Simulation summary

Crystal; Symmetry; System; Theory; Result
Ba2LaGaO5; P21/c; temperature: 300; HSE06; HSE06 κph(300 K) along the crystallographic c axis from the Peierls–Boltzmann equation 1.30 W/mK
Ba6Ru2NH12F; P4/mnc; -; HSE06; theoretical bandgap 3.28 eV